compound  symmetry  case  theory  remark  result
(100) ordered PdGe0.5Si0.5 surface  Pmn2_1, No. 31  5.2 Å thin film  GGA-PBEsol  -  work function Φ 4.58 eV
ScInGa2Al4N8  I4mm  -  GGA-PBE  doubtful: the gap is so narrow that the bands may be inverted  conduction-band effective mass 0.32 m_e
SnSi3  Cmcm  neutral Si-on-Sn antisite, 32-atom cell, Si-rich  GGA-PBEsol  -  formation energy 0.25 eV
VTaO4  F222, No. 22  -  PET-OMat-S (machine-learned potential)  -  volume per atom 12.8 Å^3/atom